DFT results

CaAgZnSi2 in I-4m2, tetragonal / PBEsol / E_f -0.4 eV per atom
NaBa2O6At in Fm-3m, cubic, -3.6% uniaxial strain parallel to [001] / r2SCAN / mean atomic volume 15 Å^3/atom
Cs2InBiI6 in Fm-3m, cubic, (111) biaxial strain, ε = +3% / LDA / strain energy 4.227 meV per atom / direction-averaged in-plane stress σ_ip (positive for tension) 0.494 GPa
fluorine in Cmce, orthorhombic, at a pressure of 8 GPa / HSE06+D3 / longest F–neighbour distance in the first coordination sphere 1.385 angstrom / relative volume variation -31.99 %
RuNiF6 in R-3 / r2SCAN / magnetic moment per atom 0.5 Bohr magnetons per atom
Nb2RuIrO8 in Imm2, orthorhombic / sX-LDA / calculated band gap 1.5 eV
Ta2GaSi in P63/mmc, hexagonal / PET-OMat-S (machine-learned potential) / elastic constant C44 136.4 GPa / ν_H 0.251 / polycrystalline longitudinal sound velocity 5.005 km/s / transverse elastic wave velocity in the polycrystal 2.887 km/s / elastic Debye temperature θ_D 366.1 K
Cs2Mg2KTlTe4 in Cm, monoclinic, under +4.5% shear between [100] and [010] / r2SCAN / m_e* 0.69 m0
Sc3TaCo4 in P4/mmm, tetragonal, (001) biaxial strain, ε = -1% / r2SCAN / lattice constant a 3.043 angstrom / c 12.73 angstrom / D_calc 7.769 g/cc / nearest-neighbor distance averaged over all atoms 2.623 angstrom / shortest Ta–X distance (X in the first shell) 2.558 angstrom / longest Ta–neighbour distance in the first coordination sphere 2.558 angstrom
Al4CN2Se in I-42m, tetragonal / r2SCAN / elastic constant C33 204.8 GPa / elastic constant C44 132.2 GPa / ν_H 0.238 / polycrystalline longitudinal sound velocity 8.805 km/s / transverse elastic wave velocity in the polycrystal 5.166 km/s / elastic Debye temperature θ_D 722.9 K
Ce2NOCl in P3m1, trigonal / PBEsol / D_calc 6.163 g/cc / nearest-neighbor distance averaged over all atoms 2.441 angstrom / lattice constant a 3.923 angstrom / c 6.987 angstrom / mean Ce-site bond distance (CN = 4) 2.312 angstrom
Ga2AlP2As in Pmm2, orthorhombic / PET-MAD-S 1.6 (machine-learned potential) / isotropic shear modulus μ (Hill approximation) 45.36 GPa / VRH Young's modulus 112.8 GPa / ν_H 0.244 / theoretical Vickers hardness (H_v, empirical model) 6.849 GPa / polycrystalline longitudinal sound velocity 5.811 km/s / transverse elastic wave velocity in the polycrystal 3.381 km/s
C5H4N2O2 in P21/m, monoclinic, at a pressure of 3 GPa / HSE06+D3(BJ) / calculated direct gap E_g,dir 4.237 eV
PtLi in Pmmn, on the lattice of PtPd / PBEsol / DOS within ~0.2 eV of E_F 0.617 states/eV per atom / ⟨v_F⟩ 4.026 10⁵ m/s / isotropic shear modulus μ (Hill approximation) 32.36 GPa / VRH Young's modulus 82.59 GPa / ν_H 0.276 / polycrystalline longitudinal sound velocity 3.032 km/s
Ca2Au5Al2 in P4/mmm, tetragonal, (100) biaxial strain, ε = +0.5% / MS2 (remark: doubtful) / DOS within ~0.2 eV of E_F 0.419 states/eV per atom
GeH3Cl in Cmc21, at 1 GPa / rev-vdW-DF2 / mean atomic volume 14 Å^3/atom
MgRuIn in Amm2 / HSE06 / DOS within ~0.2 eV of E_F 0.292 states/eV per atom
Fe4IrCd5 in P4/mmm, tetragonal / r2SCAN (remark: doubtful: it includes the strain energy of another functional's geometry) / E_f 0.4 eV per atom
Ag5PO4Te in P4/nmm, tetragonal / PBEsol / E_f -0.8 eV per atom
Cd2Zn5Te7 in R3m, rhombohedral, (0001) biaxial strain, ε = +0.5% / r2SCAN / strain component in the direction normal to (0001) -0.307 %
BeCN2 in I-42d, tetragonal / GW (G₀W₀@r2SCAN) / calculated band gap 7.0 eV
Al2TeSe in Ima2, orthorhombic / PBEsol / E_f -0.3 eV per atom
AuBiO2 in P63/mmc, hexagonal / HSE06 (remark: doubtful: differences from other cells or methods may come from unequal k-meshes, smearings or other settings) / n(193 nm) 2.375 / optical constant k at λ = 193 nm 1.582
MoC in F-43m / MACE-MPA-0 (machine-learned potential) / E_f 0.4 eV per atom [experiment: MoC (phase not stated): formation enthalpy -2 kcal/mol (298 K)]